Simulation summary

Ti3WO8 (space group No. 65), Va_Ti⁰ (site 1 of 2), 24 atoms per supercell / DFT-r2SCAN / total magnetic moment per cell 0.000 μB / largest on-site spin moment 0.000 μB
Cr2ZnO4 (space group No. 141), F_O, 1/16 substitution / r2SCAN+rVV10 / total magnetic moment per cell 0.970 μB / largest on-site spin moment 2.680 μB
PbSiO3 (space group No. 221), F_O, 1/24 substitution / DFT-PBE (remark: doubtful) / total magnetic moment per cell 0.389 μB / largest on-site spin moment 0.018 μB
Al3InN4 (space group No. 156), Va_N⁰ (site 2 of 4), 32 atoms per supercell / DFT-PBE (remark: doubtful) / total magnetic moment per cell 0.496 μB / largest on-site spin moment 0.033 μB
Al2CS (space group R3m), As substituting for C, under -2% of biaxial strain in the (0001) plane (on the ordered crystal's own axes), 1 in 7 / DFT-PBE (remark: doubtful) / total magnetic moment per cell 0.086 μB / largest on-site spin moment 0.001 μB
ZnCdMgO3 (space group No. 156), Li_Mg, 1/4 substitution / DFT-PBEsol (remark: doubtful) / total magnetic moment per cell 0.021 μB / largest on-site spin moment 0.002 μB
MoRb4S4 (space group No. 215), Va_Rb⁰, 36 atoms per supercell / DFT-PBE (remark: doubtful: the moment doesn't fit the electron count, so bands are partly filled on this k-mesh) / total magnetic moment per cell 5.768 μB / largest on-site spin moment 1.520 μB
Mg7S6Se (space group No. 44), Sb_S (site 2 of 3), with 8.33% antimony / DFT-PBEsol (remark: doubtful: the k-mesh, or the interpolation on it, may be too coarse) / total magnetic moment per cell 0.334 μB / largest on-site spin moment 0.085 μB
Ga2In2P3Sb (space group No. 35), Ga_Sb⁰, 32 atoms per supercell / DFT-PBEsol (remark: doubtful) / total magnetic moment per cell 0.116 μB / largest on-site spin moment 0.017 μB
In2Ga4P3As3 (space group P3m1), Sn substituting for In (next to 4 As), 1 in 6 / DFT (LDA) (remark: doubtful) / total magnetic moment per cell 0.226 μB / largest on-site spin moment 0.038 μB
tetragonal perovskite TiBaO3, Va_Ba⁰, 30 atoms per supercell / DFT-r2SCAN (remark: doubtful) / total magnetic moment per cell 2 μB
NbAlO4 (space group No. 60), Sn_Al, 1/8 substitution / DFT-PBEsol (remark: doubtful: the moment doesn't fit the electron count, so bands are partly filled on this k-mesh) / total magnetic moment per cell 0.673 μB / largest on-site spin moment 0.108 μB